Computed values

## Al₄IrF₁₅ (aluminum iridium fluoride) [R-3c, no. 167], (11-20) facet
r2SCAN results
ionisation energy: 8.00 eV

## NaAcMg4Zn12N12 [P3]
HSEsol results
calculated band gap Eg: 1.37 eV

## LiPtIn2 [Fm-3m], (331) surface
r2SCAN+rVV10 results
remark: perhaps lowered by a distortion
surface energy: 0.96 J m⁻²

## Rb₂ZnSe₂ (rubidium zinc selenide) [Ibam, no. 72]
HSE06 results
calculated smallest valence-to-conduction band separation at the same k-point: 3.20 eV
calculated band gap in the presence of spin-orbit coupling: 3.08 eV

## iron monoboride (FeB) [Cmcm, no. 63], (111) facet, slab: large
RPBE results
energy of oxygen adsorption with the revised Perdew–Burke–Ernzerhof (RPBE) functional: -0.25 eV

## RhBO₃ [P-62c, no. 190]
r2SCAN results
formation energy per atom: -1.68 eV atom⁻¹

## MgInAlS₄ (magnesium indium aluminum sulfide) [Pnma, no. 62], (011) facet
r2SCAN+rVV10 results
surface energy: 0.75 J m⁻²

## Ba5Hg3O [P4/mmm]
r2SCAN+rVV10 results
bulk elastic modulus: 27 GPa